## a-Al2O3 with a surface OH coverage of 7.2 per nm², reaction Mo(CO)6 → Mo(CO)5* + CO at a full inhibitor layer of methanesulfonic acid (bound by MeSO3H + OH* → CH3SO3* + H2O; 3.6 per nm²), less one molecule per cell,, 1.11 nm² cell
ωB97M-V//r²SCAN+rVV10 results
remark: not checked against measurements; from a constrained structure, not a true saddle; one patch of a glass that a learned potential made; the slab has a lower form
transition-state energy relative to the separated reactants: 0.94 eV
reaction barrier from the adsorbed state: 1.77 eV

## a-SiO2 with a surface OH coverage of 4.1 per nm², reaction O-[C5H13O2Si]* + Hf(OtBu)4 → O-Hf(OtBu)3* + [C5H13O2Si]OtBu (Hf(OtBu)4 = tetrakis(tert-butoxo)hafnium) at a full inhibitor layer of trimethoxy(propyl)silane (bound by Si(nPr)(OMe)3 + H* → SiC5H13O2* + CH4O; 2.8 per nm²), 1.45 nm² cell
optB88-vdW//r²SCAN+rVV10 results
remark: not checked against measurements; from a constrained structure, not a true saddle; one patch of a glass that a learned potential made; the slab has a lower form
transition-state energy relative to the separated reactants: 4.11 eV
reaction barrier from the adsorbed state: 5.37 eV

## bare W(110) slab, reaction HfCp(NMe2)3 → C11H22HfN3* + H* (by C-H scission; HfCp(NMe2)3 = (cyclopentadienyl)tris(dimethylamido)hafnium) at a full inhibitor layer of diethyl sulfide (bound by Et2S → C2H5S* + C2H5*; 2.7 per nm²), less one molecule per cell,, 1.48 nm² cell
r²SCAN+rVV10 results
remark: not checked against measurements; an unconfirmed saddle; the inhibitors move aside, over an unknown barrier
transition-state energy relative to the separated reactants: -0.73 eV
reaction barrier from the adsorbed state: 0.37 eV
ΔE_TS = E_TS(with inhibitor) − E_TS(without inhibitor), best site on each surface: 2.49 eV

## bare Ru(0001) slab, reaction RuCp2 → C10H9Ru* + H* (by C-H scission; RuCp2 = bis(cyclopentadienyl)ruthenium) at a full inhibitor layer of butanethiol (bound by BuSH → C4H9S* + ½ H2; 5.7 per nm²), less one molecule per cell,, 1.57 nm² cell
r²SCAN+rVV10 results
remark: not checked against measurements; an unconfirmed saddle
transition-state energy relative to the separated reactants: 0.65 eV
reaction barrier from the adsorbed state: 1.23 eV
ΔE_TS = E_TS(with inhibitor) − E_TS(without inhibitor), best site on each surface: 2.73 eV

## amorphous Si3N4 with surface densities of 4.3 NH2 and 4.3 NH per nm², reaction [C5H7O2]* + HfCp2Cl2 → Cl* + [C5H7O2]Hf(C5H5)2Cl (HfCp2Cl2 = dichlorobis(cyclopentadienyl)hafnium) at a full inhibitor layer of acetylacetone (enol) (bound by Hacac + NH2* → C5H7O2* + NH3; 3.4 per nm²), less one molecule per cell,, 1.16 nm² cell
optB88-vdW//r²SCAN+rVV10 results
remark: not checked against measurements; a higher saddle may lie on the way; from a constrained structure, not a true saddle; its edge-sharing tetrahedra may be unusually reactive; one patch of a glass that a learned potential made; the slab has a lower form
transition-state energy relative to the separated reactants: 2.46 eV
reaction barrier from the adsorbed state: 3.72 eV